Simulation summary

When a (010) thin film of ordered Mg0.2Cd0.8Se (t_film ≈ 9 Å, surface ∥ parent {110}_cubic, outermost Se → Te) is calculated with HISS, the calculated smallest direct gap is 2.530 eV.
We ran TPSS on BaBi2MgO5 (space group Immm) and found that its directionally averaged hole effective mass (harmonic mean) is 0.965 m₀.
We ran r²SCAN on the Ir_Ni defect in CsCl-type AlNi (1/16 substitution) and found that its ΔE_sub is -0.58 eV.
We ran r²SCAN on V3Ni2Ir (space group C2/m) and found that its ΔE_f is -0.34 eV/atom.